Calculated properties

According to r²SCAN on HSE06 geometries, the point defect Pt(Ti) in antiferrodistortive strontium titanium trioxide (charge -1, spin 1/2, about C1 symmetry, nucleus: Pt with 6 O at 2.00 to 2.17 Å, part of the defect and with the most spin) (remark: transition-metal guests' couplings missed their lab check; much of the isotropic part may be the PAW potential's error; some of the distortion may be the host's own; the orbital term is left out, and may be large; in a test radical the isotropic part was over 25% off the all-electron value) has an isotropic hfcc for ¹⁹⁵Pt of 39.3 MHz.
At the HSE06 level, the point defect Pt(Al) in wurtzite aluminium nitride (charge -2, spin 1/2, about C1 symmetry, nucleus: Pt with 3 N at 2.06 to 2.18 Å, part of the defect and with the most spin) (remark: transition-metal guests' couplings missed their lab check; much of the isotropic part may be the PAW potential's error; the orbital term is left out, and may be large) shows an isotropic hfcc for ¹⁹⁵Pt of -866 MHz.
At the r²SCAN on HSE06 geometries level, Pt on Ga's site in zinc-blende GaAs (F-43m) (charge 0, spin 3/2, about Td symmetry, nucleus: Pt with 4 As at 2.44 Å, part of the defect and with the most spin) (remark: transition-metal guests' couplings missed their lab check; the ground state is unsure; much of the isotropic part may be the PAW potential's error; the orbital term is left out, and may be large; in a test radical the isotropic part was over 25% off the all-electron value) shows an isotropic hfcc for ¹⁹⁵Pt of -339 MHz.